First-principles data

α-cristobalite SiO2(101) with 4.9 single silanols per nm², band of the wag of SiH2 bonded to N and O (mixed with the C-C stretch of CH3 bonded to C; one mode per cell) at the reacting site after the step O-SiMe3* + SiH2(NEt2)2 → O-SiH2(NEt2)* + SiMe3(NEt2) (earlier: SiMe3(NMe2) binds at O-H and loses NMe2 as HNMe2), 1.6 nm² cell by r2SCAN+rVV10 (remark: such values missed their lab check in r2SCAN+rVV10; the product may have lower forms) => harmonic frequency 927 cm-1